Calculated properties

HSE06 gives a (001)-oriented A15 iron surface (9.4 Å thin film) a density of states within about 0.2 eV of the Fermi level of 0.360 states/eV per atom, a spin polarisation near the Fermi level of -42.89 % and a largest spin moment on one atom of 3.175 μB. r²SCAN gives a (11-20)-oriented AlC2GeNb4 surface [P-6m2] (4.7 Å thin film) (remark: doubtful) a density of states within about 0.2 eV of the Fermi level of 0.366 states/eV per atom. vdW-DF3-opt1 predicts that Cu2GaTi3 [P4/mmm] has a density of states within about 0.2 eV of the Fermi level of 1.020 states/eV per atom. PBEsol predicts that a (100)-oriented CoPTe surface [Pmn21] (5.4 Å thin film) has a density of states within about 0.2 eV of the Fermi level of 0.720 states/eV per atom. HSE06 gives a (001)-oriented Pd5Se2 surface [C2/c] (10.9 Å thin film) a density of states within about 0.2 eV of the Fermi level of 0.267 states/eV per atom. PBEsol gives a (11-20)-oriented BaLa2Pt surface [R-3m] (4.2 Å thin film) a density of states within about 0.2 eV of the Fermi level of 1.562 states/eV per atom. r²SCAN predicts that a (101)-oriented CSb2Ti6 surface [Fm-3m] (14.3 Å thin film) (remark: doubtful) has a density of states within about 0.2 eV of the Fermi level of 0.951 states/eV per atom. r2SCAN+rVV10 gives a (10-10)-oriented AuBi2Ni surface [P-3m1] (7.5 Å thin film) a density of states within about 0.2 eV of the Fermi level of 0.564 states/eV per atom. GAM gives a (110)-oriented Co5V4 surface [I4/mmm] (10.7 Å thin film) a density of states within about 0.2 eV of the Fermi level of 1.345 states/eV per atom. BEEF-vdW gives a (010)-oriented La2Pd2RhSn3Y surface [Amm2] (19.6 Å thin film) a density of states within about 0.2 eV of the Fermi level of 0.541 states/eV per atom. PBEsol gives AuBiCuSn [P3m1] a density of states within about 0.2 eV of the Fermi level of 0.440 states/eV per atom. PBEsol gives a (110)-oriented Cu2FePt surface [P4mm] (5.7 Å thin film) a density of states within about 0.2 eV of the Fermi level of 0.683 states/eV per atom, a spin polarisation near the Fermi level of -40.76 % and a largest spin moment on one atom of 3.040 μB. r²SCAN predicts that HfZn8 [I4/mmm] has a density of states within about 0.2 eV of the Fermi level of 0.315 states/eV per atom. HSE06 gives a (110)-oriented AgSe5Sn4 surface [I4/m] (6.5 Å thin film) a density of states within about 0.2 eV of the Fermi level of 0.331 states/eV per atom. HSE12 predicts that a (110) surface slab of PtTa (t_film ≈ 9 Å, surface ∥ parent {11-22}_hex) has a density of states within about 0.2 eV of the Fermi level of 0.428 states/eV per atom. HSE06 predicts that the (110) surface of Fe2CoPt2Ni [P4mm] (5.6 Å film) has a density of states within about 0.2 eV of the Fermi level of 0.332 states/eV per atom and a largest spin moment on one atom of 3.646 μB.